DFT results

Task: estimate the derived from the RPA on formation and cohesion (on PBEsol's orbitals) result for YPb2 (space group Cmcm, orthorhombic).
Answer: RPA formation energy of the compound per Pb atom -0.73 eV